Computed values

We ran GGA-PBEsol on the (110) surface of monoclinic Sn4Au2Ni (C2/m, monoclinic) (7.7 Å thick layer) and found that its vacuum work function is 4.4 eV.